{"formula": "rhombohedral Cs2O", "sg": "R-3m, no. 166", "measured": "formation enthalpy = -81 kcal/mol (298 K)", "xc": "DFT (PBE)", "formation enthalpy [eV atom⁻¹]": -1.0}
{"formula": "tetragonal Rb4F2BrCl", "sg": "P4/m, no. 83", "xc": "SevenNet-0 (machine-learned potential)", "formation enthalpy [eV atom⁻¹]": -2.2}